Computed values

LDA on rescaled PBEsol geometries predicts that the type-B ledge (close-packed, with a triangular microfacet as its riser) on the (111)-oriented surface of CoSi₂ (cobalt disilicide) (CaF2 structure, single-trilayer step on unreconstructed (110) vicinal, complete Si/Co/Si terraces of width 4.3 Å, minimum-energy PBEsol edge termination at the center of the chemical potential window, 6-coordinate Co as its least coordinated site, stoichiometry preserved) (remark: the same calculation in r2SCAN+rVV10 missed its lab check) has a step energy per repeat unit along the edge of 751 meV and an E_step per unit length of 200.9 meV/Å.

PBEsol predicts that the step along [011] on the Al-ended (100) surface of RuAl in Pm-3m (unreconstructed, one layer high, from the vicinal (2 -1 1) surface with terraces 4.2 Å wide, lowest-energy edge termination in PBEsol at midway chemical potentials, whose least coordinated atom is Al with 6 neighbours, stoichiometric) (remark: the same calculation in r2SCAN+rVV10 missed its lab check) has a step energy per repeat unit along the edge of 1354 meV and an E_step per unit length of 321.7 meV/Å.

r2SCAN+rVV10 on rescaled PBEsol geometries predicts that the step along [1-10] on the (110) surface of Cu in Fm-3m (unreconstructed, one layer high, from the vicinal (5 5 -1) surface with terraces 8.9 Å wide) (remark: this method missed its lab check) has a step energy per repeat unit along the edge of 17 meV and an E_step per unit length of 6.8 meV/Å.

PBEsol predicts that the step along [001] on the (110) surface of NiAl in Pm-3m (unreconstructed, one layer high, from the vicinal (320) surface with terraces 10.1 Å wide, second lowest-energy edge termination in PBEsol at midway chemical potentials, whose least coordinated atom is Ni with 8 neighbours, with 0.5 fewer Al atoms per period than the crystal and its terraces would have) (remark: the same calculation in r2SCAN+rVV10 missed its lab check) has a formation energy per step period at the center of the chemical potential range bounded by the pure elements of 921 meV, a formation energy per unit length of step edge (chemical potentials centered between the pure-element bounds) of 321.9 meV/Å, a step energy per repeat unit under Ni-rich conditions (Δμ_Ni = 0 relative to elemental Ni) of 582 meV and a step energy per repeat unit under Al-rich conditions (Δμ_Al = 0 relative to elemental Al) of 1261 meV.

r2SCAN+rVV10 on rescaled PBEsol geometries predicts that the [0001] step on the (10-10) surface of hexagonal Ru (elemental ruthenium) in No. 194 (monolayer-high step on the unreconstructed (4-1-30) vicinal surface, 9.4 Å wide terraces with closely spaced top two planes, edge termination second lowest in PBEsol energy, with 5-fold coordinated Ru as its least coordinated atom) (remark: this method missed its lab check; run without spin, though a magnetic state lies lower) has a step energy per repeat unit along the edge of 1101 meV and an E_step per unit length of 258.8 meV/Å.

RPBE on rescaled PBEsol geometries gives the close-packed A-step edge (square microfacet) on the (111) face of NiSi₂ (nickel disilicide) (cubic fluorite, unreconstructed, terrace termination: full Si-Ni-Si layer, step height: one layer, vicinal plane: (223), terrace width: 15.4 Å, edge: second lowest in PBEsol energy at midpoint μ, least coordinated edge atom: Si (CN 5), Si excess over bulk and terraces: 1 per period) (remark: the same calculation in r2SCAN+rVV10 missed its lab check) a formation energy per step period at the center of the chemical potential range bounded by the pure elements of 901 meV, a formation energy per unit length of step edge (chemical potentials centered between the pure-element bounds) of 232.8 meV/Å, a step energy per repeat unit under Ni-rich conditions (Δμ_Ni = 0 relative to elemental Ni) of 1135 meV and a step energy per repeat unit under Si-rich conditions (Δμ_Si = 0 relative to elemental Si) of 667 meV.

LDA on rescaled PBEsol geometries predicts that the [010] step on the (100) surface of cubic TiN (titanium(III) nitride) in No. 225 (non-reconstructed (601) vicinal slab, 1 ML step height, 12.6 Å terrace width) (remark: the same calculation in r2SCAN+rVV10 missed its lab check) has a step energy per repeat unit along the edge of 1064 meV and an E_step per unit length of 254.4 meV/Å.

RPBE on rescaled PBEsol geometries gives the type-B ledge (close-packed, with a triangular microfacet as its riser) on the (111)-oriented surface of cubic Rh (elemental rhodium) in No. 225 (non-reconstructed (221) vicinal slab, 1 ML step height, 7.7 Å terrace width) (remark: the same calculation in r2SCAN+rVV10 missed its lab check) a step energy per repeat unit along the edge of 397 meV and an E_step per unit length of 145.8 meV/Å.